wurtzite GaN [#186], complex formed by interstitial H and Sn incorporated on the Ga sublattice, charge +1, spin 1/2, about Cs symmetry, nucleus: Ga with 4 N at 1.93 to 1.96 Å, 3.23 Å from the atom with the most spin, mean of 2 alike; DD-PBE0 on HSE06 geometries (remark: this charge is never the stable one; the isotropic part lacks core polarization); ⁶⁹Ga isotropic hyperfine coupling: -11.8 MHz; Ga-69 dipolar hyperfine constant A_dip (A∥ = A_iso + 2A_dip): -0.42 MHz